Simulation summary

Task: estimate the r2SCAN ΔSCF on r2SCAN+rVV10 geometries result for a surface Zn atom (bonded to 3 O, and to N of the adsorbate; 1.1 Å below the adsorbate-free surface's top heavy atom) beside the adsorbed product of the step O-H* + Ga(NMe2)3 → O-Ga(NMe2)2* + HNMe2 on hydroxylated (0001) slab of wurtzite ZnO (bridging OH: 5.6 nm⁻²) (coverage 0.92 per nm²) (remark: its lab check passed, but had no case like this; the slab has an unscreened polarization field; the slab's own field lowers the top's lines by roughly 0.2 eV against the substrate's; its calibration, in a metal, may not carry over; the product may have lower forms; less sure, as electrons probably drifted into a level that the hole pulls down).
Answer: BE(Zn 2p3/2) relative to E_vac of the surface prior to adsorption (single-line experimental calibration) 1024.31 eV